Simulation summary

Crystal	Space group	System	Theory	Result
La₂CuZnSi₂	No. 38	-	LDA	DOS within ~0.4 eV of E_F 0.692 states/eV per atom
Hf3ZrZn2N2	Cm	-	HSE06	DOS within ~0.4 eV of E_F 0.312 states/eV per atom; ΔE_mix vs. R-3m Hf₂ZnN and R-3m Zr₂ZnN -2.503 meV atom⁻¹
GeP₂	No. 205	-	SCAN+rVV10	DOS within ~0.4 eV of E_F 0.235 states/eV per atom
Ta₅NbS₆	No. 162	-	rSCAN	DOS within ~0.4 eV of E_F 0.574 states/eV per atom
Ti₆Al₃C₂N	No. 8	(010) plane strained biaxially by -1.2%	r2SCAN	DOS within ~0.4 eV of E_F 0.417 states/eV per atom; ΔE vs. the undeformed cell 4.207 meV atom⁻¹; average in-plane normal stress (+ tensile, − compressive) -4.340 GPa
HfTi₅C₃N₃	No. 99	-	MS-B86bl	DOS within ~0.4 eV of E_F 0.312 states/eV per atom
MgInGa4S8	F-43m	-3% uniaxial strain along [111], other dimensions held	r2SCAN	DOS within ~0.4 eV of E_F 0.171 states/eV per atom; ΔE vs. the undeformed cell 7.273 meV atom⁻¹; uniaxial normal stress (compression negative) -3.945 GPa
Ta₂NbMo₂Rh	No. 139	-	PBEsol	DOS within ~0.4 eV of E_F 0.681 states/eV per atom; arithmetic mean of the Voigt and Reuss shear moduli 76.99 GPa; Hill-averaged Young's modulus 208.9 GPa; maximum phonon frequency at Γ (simulation cell) 256.8 1/cm; ΔE_mix vs. P4/mmm Ta₃Mo₂Rh and P4/mmm Nb₃Mo₂Rh 1.205 meV atom⁻¹; ν_H 0.357
FeB-type ZrSi	-	-	HSE03	DOS within ~0.4 eV of E_F 0.255 states/eV per atom
Zr₈Co₂NiPd	No. 89	-	LDA	DOS within ~0.4 eV of E_F 1.139 states/eV per atom; ΔE_mix vs. I422 Zr₄CoNi and I422 Zr₄CoPd -3.491 meV atom⁻¹
NbAl	No. 62	-	HSE06	DOS within ~0.4 eV of E_F 0.408 states/eV per atom; maximum phonon frequency at Γ (simulation cell) 355.6 1/cm
MgIn₂Ru₃Ir₃Sn₃	No. 44	-	r²SCAN+SOC	DOS within ~0.4 eV of E_F 0.262 states/eV per atom; ΔE_mix vs. F-43m MgRuIrSn and F-43m InRuIrSn -26.51 meV atom⁻¹
Cu₂VTe₃S	No. 8	-	r2SCAN	DOS within ~0.4 eV of E_F 0.471 states/eV per atom
RuRh₂Ga₃	No. 123	-	LDA	DOS within ~0.4 eV of E_F 0.350 states/eV per atom
ZrMoS₄	No. 59	-	rVV10	DOS within ~0.4 eV of E_F 0.603 states/eV per atom
CeNiGe3	Fmm2	-	PBEsol+SOC	DOS within ~0.4 eV of E_F 1.770 states/eV per atom; maximum atom-resolved spin moment 0.509 Bohr magnetons; maximum absolute m_orb over all atomic sites 0.492 Bohr magnetons
HfZrTiTe₆	No. 149	-	r²SCAN+D3(BJ)	DOS within ~0.4 eV of E_F 0.378 states/eV per atom; maximum phonon frequency at Γ (simulation cell) 229.4 1/cm
Ge3Sn4	R3m	-	PBEsol	DOS within ~0.4 eV of E_F 0.116 states/eV per atom
Ti₃Ni₂Ga	No. 123	-	SOGGA11	DOS within ~0.4 eV of E_F 1.203 states/eV per atom
CaAg₂Au₃	No. 160	-	HSE06	DOS within ~0.4 eV of E_F 0.287 states/eV per atom; maximum phonon frequency at Γ (simulation cell) 216.6 1/cm; ΔE_mix vs. F-43m CaAu₅ and F-43m CaAg₅ -55.97 meV atom⁻¹
PtPdAgGa	No. 35	-	HSE06	DOS within ~0.4 eV of E_F 0.231 states/eV per atom
Ga₄AsBi₃	No. 121	-	HSE06	DOS within ~0.4 eV of E_F 0.039 states/eV per atom
Ga₂InNAs₂	No. 8	-	AM05	DOS within ~0.4 eV of E_F 0.081 states/eV per atom
RuSn₂	No. 140	-	PBEsol	DOS within ~0.4 eV of E_F 0.648 states/eV per atom; maximum phonon frequency at Γ (simulation cell) 235.3 1/cm